{"compound": "zincblende BP", "system": "Ga substituting for B, N_defect = 1E+20 cm-3, zero defect charge", "method": "HSE06 (partly with r2SCAN force constants) + T-matrix and Boltzmann transport", "remark": "the same calculation in r2SCAN missed its lab check", "lattice thermal conductivity reduction at 300 K [%]": 66, "Δ(1/κ) at 300 K [m K/kW]": 3.7}
{"compound": "zincblende GaAs", "system": "Gd substituting for Ga, N_defect = 1E+20 cm-3, zero defect charge", "method": "r2SCAN + T-matrix and Boltzmann transport", "remark": "this method missed its lab check", "lattice thermal conductivity reduction at 300 K [%]": 55, "Δ(1/κ) at 300 K [m K/kW]": 28}
{"compound": "monoclinic ZrO₂", "space_group": "P2₁/c", "system": "Sn substituting for Zr, neutral defects, 1 × 10²⁰ cm⁻³, directionally averaged", "method": "r2SCAN + T-matrix and Boltzmann transport", "remark": "this method missed its lab check; the host's anharmonic force constants fit less well than usual", "lattice thermal conductivity reduction at 300 K [%]": 8.6, "Δ(1/κ) at 300 K [m K/kW]": 8.7}
{"compound": "wurtzite AlN", "space_group": "P6₃mc", "system": "Ru substituting for Al, defect charge +1, conc. 1E20 cm-3, w/o free-carrier scattering, directional avg.", "method": "r2SCAN + T-matrix and Boltzmann transport", "remark": "this method missed its lab check on dopants that give free carriers; the defect's scattering is probably a little low", "lattice thermal conductivity reduction at 300 K [%]": 62, "Δ(1/κ) at 300 K [m K/kW]": 4.8}
{"compound": "cubic BAs", "system": "Fe substituting for B, 1 × 10²⁰ cm⁻³ neutral defects, each with 1 unpaired spin", "method": "HSE06 (partly with r2SCAN force constants) + T-matrix and Boltzmann transport", "remark": "the same calculation in r2SCAN missed its lab check; leaves out scattering by the defect's spin or reorientation; rough, as its spin state depends on the k-points", "lattice thermal conductivity reduction at 300 K [%]": 96, "Δ(1/κ) at 300 K [m K/kW]": 13}
{"compound": "3C-SiC", "space_group": "F-43m", "system": "Au in an interstitial position, charge state +1, free-carrier scattering neglected, defect concentration 1 × 10²⁰ cm⁻³", "method": "PBEsol (partly with r2SCAN force constants) + T-matrix and Boltzmann transport", "remark": "the same calculation in r2SCAN missed its lab check on dopants that give free carriers; the defect's scattering is probably a little low; from a small supercell, whose images affect the defect strongly", "lattice thermal conductivity reduction at 300 K [%]": 76, "Δ(1/κ) at 300 K [m K/kW]": 6.4}
{"compound": "cubic BN", "system": "H in an interstitial position, 1 × 10²⁰ cm⁻³ neutral defects, each with 1 unpaired spin", "method": "PBEsol (partly with r2SCAN force constants) + T-matrix and Boltzmann transport", "remark": "the same calculation in r2SCAN missed its lab check; leaves out scattering by the defect's spin or reorientation; from a small supercell, whose images affect the defect strongly", "lattice thermal conductivity reduction at 300 K [%]": 35, "Δ(1/κ) at 300 K [m K/kW]": 0.62}
{"compound": "β-Si3N4", "space_group": "P63/m", "system": "H on N's site, 2c (on the threefold axis) N site, charge +2, no free-carrier scattering, 1e20 defects/cm³, averaged over directions", "method": "PBEsol (partly with r2SCAN force constants) + T-matrix and Boltzmann transport", "remark": "the same calculation in r2SCAN missed its lab check on dopants that give free carriers; the defect's scattering is probably a little low; this method makes the pure crystal's conductivity far too high; a defect's relative effect may be much too large; rough, as a distortion around the defect is nearly unstable", "lattice thermal conductivity reduction at 300 K [%]": 51}
{"compound": "bixbyite In₂O₃", "system": "Ti substituting for In, In site with C2 symmetry, charge state +1, free-carrier scattering neglected, defect concentration 1 × 10²⁰ cm⁻³", "method": "HSE06 (partly with r2SCAN force constants) + T-matrix and Boltzmann transport", "remark": "the same calculation in r2SCAN missed its lab check on dopants that give free carriers; the defect's scattering is probably a little low", "lattice thermal conductivity reduction at 300 K [%]": 5.6, "Δ(1/κ) at 300 K [m K/kW]": 4.7}
{"compound": "wurtzite GaN", "space_group": "P6₃mc", "system": "H in an interstitial position, defect charge -1, conc. 1E20 cm-3, w/o free-carrier scattering, directional avg.", "method": "PBEsol (partly with r2SCAN force constants) + T-matrix and Boltzmann transport", "remark": "the same calculation in r2SCAN missed its lab check on dopants that give free carriers; the defect's scattering is probably a little low", "lattice thermal conductivity reduction at 300 K [%]": 33, "Δ(1/κ) at 300 K [m K/kW]": 2.2}
{"compound": "cubic AlP", "system": "Be substituting for Al, charge state -1, free-carrier scattering neglected, defect concentration 1 × 10²⁰ cm⁻³", "method": "HSE06 (partly with r2SCAN force constants) + T-matrix and Boltzmann transport", "remark": "the same calculation in r2SCAN missed its lab check on dopants that give free carriers; the defect's scattering is probably a little low", "lattice thermal conductivity reduction at 300 K [%]": 22, "Δ(1/κ) at 300 K [m K/kW]": 2.7}
{"compound": "ZnInGaO4", "space_group": "R3m", "system": "B on Zn's site, ordered model, charge +1, no free-carrier scattering, 1e20 defects/cm³, averaged over directions", "method": "HSE06 (partly with r2SCAN force constants) + T-matrix and Boltzmann transport", "remark": "the same calculation in r2SCAN missed its lab check on dopants that give free carriers; the defect's scattering is probably a little low; the real, disordered material conducts heat much less well; probably a little high, from the phonon mesh", "lattice thermal conductivity reduction at 300 K [%]": 26, "Δ(1/κ) at 300 K [m K/kW]": 14}
{"compound": "C", "space_group": "Fd-3m", "system": "O in an interstitial position, N_defect = 1E+20 cm-3, zero defect charge", "method": "HSE06 (partly with r2SCAN force constants) + T-matrix and Boltzmann transport", "remark": "the same calculation in r2SCAN missed its lab check; from a small supercell, whose images affect the defect strongly", "lattice thermal conductivity reduction at 300 K [%]": 58, "Δ(1/κ) at 300 K [m K/kW]": 0.53}
{"compound": "zincblende InP", "system": "B substituting for P, charge state -2, free-carrier scattering neglected, defect concentration 1 × 10²⁰ cm⁻³", "method": "PBEsol (partly with r2SCAN force constants) + T-matrix and Boltzmann transport", "remark": "the same calculation in r2SCAN missed its lab check on dopants that give free carriers; the defect's scattering is probably a little low", "lattice thermal conductivity reduction at 300 K [%]": 39, "Δ(1/κ) at 300 K [m K/kW]": 12}
{"compound": "rocksalt MgO", "system": "oxygen vacancies, charge state +2, free-carrier scattering neglected, defect concentration 1 × 10²⁰ cm⁻³", "method": "r2SCAN + T-matrix and Boltzmann transport", "remark": "this method missed its lab check on dopants that give free carriers; the defect's scattering is probably a little low; a lower structure may have been missed; this charge state may not be the stable one", "lattice thermal conductivity reduction at 300 K [%]": 21, "Δ(1/κ) at 300 K [m K/kW]": 5.0}
{"compound": "diamond-cubic Ge", "space_group": "Fd-3m", "system": "Cr on Ge's site, charge -1, 3 unpaired electrons, no free-carrier scattering, 1e20 defects/cm³", "method": "PBEsol (partly with r2SCAN force constants) + T-matrix and Boltzmann transport", "remark": "the same calculation in r2SCAN missed its lab check on dopants that give free carriers; leaves out scattering by the defect's spin or reorientation; from a small supercell, whose images affect the defect strongly; the host's gap nearly or wholly closes in this functional", "lattice thermal conductivity reduction at 300 K [%]": 61, "Δ(1/κ) at 300 K [m K/kW]": 31}
{"compound": "wurtzite ZnO", "space_group": "P63mc", "system": "vacancy on O's site, charge +2, no free-carrier scattering, 1e20 defects/cm³, averaged over directions", "method": "HSE06 (partly with r2SCAN force constants) + T-matrix and Boltzmann transport", "remark": "the same calculation in r2SCAN missed its lab check on dopants that give free carriers; the defect's scattering is probably a little low; a lower structure may have been missed; this charge state may not be the stable one", "lattice thermal conductivity reduction at 300 K [%]": 42, "Δ(1/κ) at 300 K [m K/kW]": 14}
{"compound": "zinc-blende GaP", "space_group": "F-43m", "system": "Co on Ga's site, charge -1, 3 unpaired electrons, no free-carrier scattering, 1e20 defects/cm³", "method": "PBEsol (partly with r2SCAN force constants) + T-matrix and Boltzmann transport", "remark": "the same calculation in r2SCAN missed its lab check on dopants that give free carriers; the defect's scattering is probably a little low; leaves out scattering by the defect's spin or reorientation; the change in the bonds probably reaches beyond the atoms calculated", "lattice thermal conductivity reduction at 300 K [%]": 20, "Δ(1/κ) at 300 K [m K/kW]": 2.6}
{"compound": "monoclinic HfO₂", "system": "P substituting for Hf, charge state -1, off-center P, free-carrier scattering neglected, defect concentration 1×10²⁰ cm⁻³, directionally averaged", "method": "HSE06 (partly with r2SCAN force constants) + T-matrix and Boltzmann transport", "remark": "the same calculation in r2SCAN missed its lab check on dopants that give free carriers; the defect's scattering is probably a little low; the host's anharmonic force constants fit less well than usual", "lattice thermal conductivity reduction at 300 K [%]": 16, "Δ(1/κ) at 300 K [m K/kW]": 15}
{"compound": "Si-I", "system": "Ir at a substitutional site, charge state +1, free-carrier scattering neglected, defect concentration 1 × 10²⁰ cm⁻³", "method": "PBEsol (partly with r2SCAN force constants) + T-matrix and Boltzmann transport", "remark": "the same calculation in r2SCAN missed its lab check on dopants that give free carriers; from a small supercell, whose images affect the defect strongly", "lattice thermal conductivity reduction at 300 K [%]": 63, "Δ(1/κ) at 300 K [m K/kW]": 13}
{"compound": "zinc-blende AlAs", "space_group": "F-43m", "system": "V on Al's site, neutral, 2 unpaired electrons, 1e20 defects/cm³", "method": "PBEsol (partly with r2SCAN force constants) + T-matrix and Boltzmann transport", "remark": "the same calculation in r2SCAN missed its lab check; leaves out scattering by the defect's spin or reorientation", "lattice thermal conductivity reduction at 300 K [%]": 37, "Δ(1/κ) at 300 K [m K/kW]": 8.1}
{"compound": "zincblende Ge₀.₅Si₀.₅", "space_group": "F-43m", "system": "germanium vacancies, ordered model, q = +2, n_def = 1×10²⁰ cm⁻³, without phonon-carrier scattering", "method": "r2SCAN + T-matrix and Boltzmann transport", "remark": "this method missed its lab check on dopants that give free carriers; the real, disordered material conducts heat much less well; a lower structure may have been missed; this charge state may not be the stable one; rough, as an atom is too loosely held to be harmonic; sensitive to a small gap between the defect's levels", "lattice thermal conductivity reduction at 300 K [%]": 82, "Δ(1/κ) at 300 K [m K/kW]": 35}
{"compound": "beta-Ga₂O₃", "space_group": "C2/m", "system": "Ni substituting for Ga, octahedral Ga site, charge -1, 2 unpaired electrons, no free-carrier scattering, 1e20 defects/cm³, averaged over directions", "method": "HSE06 (partly with r2SCAN force constants) + T-matrix and Boltzmann transport", "remark": "the same calculation in r2SCAN missed its lab check on dopants that give free carriers; the defect's scattering is probably a little low; leaves out scattering by the defect's spin or reorientation; probably a little high, from the phonon mesh", "lattice thermal conductivity reduction at 300 K [%]": 2.4, "Δ(1/κ) at 300 K [m K/kW]": 1.5}
{"compound": "zincblende InAs", "system": "Sc substituting for In, N_defect = 1E+20 cm-3, zero defect charge", "method": "PBEsol (partly with r2SCAN force constants) + T-matrix and Boltzmann transport", "remark": "the same calculation in r2SCAN missed its lab check; the host's gap nearly or wholly closes in this functional", "lattice thermal conductivity reduction at 300 K [%]": 41, "Δ(1/κ) at 300 K [m K/kW]": 34}